Calculated properties

We ran rev-vdW-DF2 with HSE06 band edges on a substitutional Cr impurity at the Zn site in zinc-blende ZnTe (atoms exchanged with reservoirs of the pure elements) (remark: not checked against measurements) and found that its formation energy with Fermi level in mid gap is 1.70 eV and its most stable charge with Fermi level in mid gap is 0.00 e.
When a substitutional Si impurity at the As site in cubic ordered In0.75Al0.25As (P-43m) (ordered alloy, elemental reference states for all atomic chemical potentials) is calculated with r²SCAN+rVV10 with HSE06 band edges (remark: not checked against measurements), the formation energy with Fermi level in mid gap is 1.78 eV and the most stable charge with Fermi level in mid gap is -1 e.
When a substitutional S impurity at the O site in tetragonal rutile tin dioxide (atoms exchanged with reservoirs of the pure elements) is calculated with rev-vdW-DF2 with HSE06 band edges (remark: not checked against measurements), the formation energy with Fermi level in mid gap is 4.41 eV and the most stable charge with Fermi level in mid gap is 0.00 e.
When a substitutional Hf impurity at the Ba site in rhombohedral barium titanate (R3m) (atoms exchanged with reservoirs of the pure elements) is calculated with r²SCAN with HSE06 band edges (remark: not checked against measurements), the formation energy with Fermi level in mid gap is -0.93 eV and the most stable charge with Fermi level in mid gap is 2 e.